DFT results

When RbLaSe2(0001) (R-3m) on ZnTe(111)B (F-43m), coincidence cell 2 is calculated with r2SCAN+rVV10, the work of separation W_sep is 0.731 J/m^2, the shortest nearest-neighbor distance across the interface is 2.27 Å and the interface dipole is -4.67 eV.